Simulation summary

Formula & Symmetry & Functional & Result \\
\hline
ZnIn2Cl4 & P21 & GGA-PBE & density 3.04 g/cm³; energy above competing phases -20 meV/atom; cohesive energy 2.66 eV/atom \\
AlMn$_2$O$_6$Sb & #146 & r²SCAN & density 5.38 g/cm³; energy above competing phases 53 meV/atom; cohesive energy 5.14 eV/atom \\
B$_6$V$_2$Y & #71 & GGA-PBE & density 4.90 g/cm³; energy above competing phases 41 meV/atom; cohesive energy 6.51 eV/atom; states at Fermi level 0.37 per eV per atom \\
BeLi$_3$MnN$_4$ & #82 & GGA-PBE & density 2.71 g/cm³; cohesive energy 4.17 eV/atom \\